When an H atom (neighbours In at 1.73 Å (which has 4 O), Ga at 1.89 Å (4 O); nearest O at 2.35 and 2.48 Å) at interstitial H (charge -1; as H on metal; nearest metals In at 1.7 Å, Ga at 1.9 Å, Ga at 2.9 Å, In at 3.4 Å and In at 3.5 Å) in non-crystalline InGaZnO₄ is calculated with HSE06 on r²SCAN geometries (remark: such values missed their lab check, which had only other elements; a learned potential made the glass; usually not the lowest form at this charge), the NQCC C_Q for ²H is 0.095 MHz and the electric-field-gradient (EFG) asymmetry η is 0.03.